First-principles data

PBEsol run on TaZn3 [No. 123], substitutional manganese on the tantalum site, sublattice concentration 1/8 finished: substitution energy E_sub = 0.5 eV
r2SCAN run on Ga5AlN6 [No. 21], neutral gallium vacancy (site 1 of 3), supercell of 24 atoms (remark: doubtful: the cell, or its vacuum, may be too small for this result) finished: total magnetic moment per cell = 1 μ_B, maximum atom-resolved spin moment = 0.417 μ_B
HSE06 run on ZrPd6Si4 [No. 187], substitutional cadmium on the palladium site (11-fold site), sublattice concentration 1/36 (remark: doubtful) finished: substitution energy E_sub = 2.2 eV
optB88-vdW run on BaCa2P2 (10-11) surface [No. 164], film thickness 10.8 Å finished: calculated min. direct gap = 1.580 eV
r2SCAN run on InCuFe2Se4 [No. 121], substitutional zinc on the indium site, sublattice concentration 1/4 (remark: doubtful) finished: total magnetic moment per cell = 0.001 μ_B, maximum atom-resolved spin moment = 3.358 μ_B
HSE06 run on NiAu4Ag (101) surface [No. 123], film thickness 11.1 Å finished: WF = 4.8 eV
optB88-vdW run on SrScPt2Zn [I-4m2] finished: N(E) within ~0.4 eV of EF = 0.537 states/eV per atom
PBEsol run on MgHf2Ni2 (100) surface [No. 127], film thickness 7.2 Å finished: surface energy σ = 2.1 J/m²
PBEsol run on ordered Cd0.8Zn0.2Se0.4Te0.6 (010) surface [No. 44], film thickness 6.6 Å finished: calculated min. direct gap = 1.272 eV
HSE06 run on ScHfRhCo (110) surface [No. 216], film thickness 8.9 Å finished: WF = 4.0 eV
PBEsol run on SrGa2Si2 [No. 164] (remark: without LO-TO splitting) finished: highest optical phonon frequency at Γ = 317 cm-1
rMS-RPBEl run on PdCu2Sn4 [No. 166] finished: N(E) within ~0.2 eV of EF = 0.365 states/eV per atom
rMS-RPBEl run on Cs4TlBi3 [No. 25], neutral fluorine interstitial, supercell of 32 atoms finished: N(E) within ~0.4 eV of EF = 0.424 states/eV per atom
HSE06 run on LiAuC2 [P-6m2], (11-20) surface, 13.1 Å film finished: calculated min. direct gap = 2.136 eV
MN15-L run on molybdenum (Mo) finished: N(E) within ~0.4 eV of EF = 0.640 states/eV per atom
PBEsol run on SrZnOTe [No. 4], substitutional indium on the zinc site, sublattice concentration 1/8 finished: substitution energy E_sub = 1.2 eV
r2SCAN run on rhombohedral barium bismuth oxide, substitutional selenium on the bismuth site (site 2 of 2), sublattice concentration 1/6 finished: substitution energy E_sub = 1.3 eV
r2SCAN+D3(BJ) run on Zn2GeTe4 [I-42m], neutral Te vacancy, 35-atom cell finished: calculated largest energy gap near the Fermi level = 0.748 eV, calculated HOMO-LUMO energy gap ΔEHL = 0.748 eV
r2SCAN+SOC run on Y5TeSe5 (100) surface [No. 12], film thickness 12.2 Å finished: WF = 3.2 eV
PET-OMAD-S (machine-learned potential) run on AgGa6 [No. 123], substitutional tin on the gallium site (12-fold site), sublattice concentration 1/24 finished: substitution energy E_sub = 0.2 eV
r2SCAN+SOC run on CaMgAu2 [R-3m], (11-20) surface, 7.0 Å film finished: calculated band gap = 0.0 eV
r2SCAN run on Fe7CoB4 [Amm2], neutral Co-on-B antisite, 36-atom cell, from the pure elements finished: defect formation energy = 2.0 eV
HSE06 run on Fe2ZnAl [No. 119] finished: magnetization M = 1.4 μ_B/atom
LDA run on CsAgAu2Se2 [No. 12], neutral gold vacancy, 36-atom supercell, referenced to the pure elements (remark: doubtful: it includes the strain energy of another functional's geometry) finished: defect formation energy = 1.0 eV
HSE06 run on CuCd2AlS4 [No. 82] (remark: doubtful: two programs disagree under PBEsol) finished: cell volume per atom = 22 Å³/atom
DD-RSH-CAM run on K4Si2As3P [Cm] finished: calculated band gap = 2.0 eV
WC run on platinum (Pt), lead at a substitutional site, sublattice concentration 1/27 finished: N(E) within ~0.4 eV of EF = 1.382 states/eV per atom
r2SCAN run on Ti5V8 [No. 166], neutral vanadium vacancy (12-fold site), 52-atom supercell, Ti-rich conditions finished: defect formation energy = 0.3 eV
r2SCAN run on BaFe2H6 [P6/mmm], (10-11) surface, 12.3 Å film finished: calculated band gap = 0.0 eV
HSE06 run on CaAlAsO [No. 186] finished: hole effective mass (harmonic mean over directions) = 0.324 m_0
r2SCAN+SOC run on PtAgCu6 [P4/mmm], neutral Ag vacancy, 32-atom cell finished: N(E) within ~0.4 eV of EF = 0.314 states/eV per atom
rMS-RPBEl run on Mg4PdAu2, (0001) slab, approximately 15 Å thick, indexed in the unit cell of the ordered structure finished: WF = 3.3 eV